{"compound": "elpasolite F6FeKRb2", "system": "cell parameters taken from Rb2KScF6", "method": "WC", "largest local spin magnetic moment μ_spin [μB]": 4.135}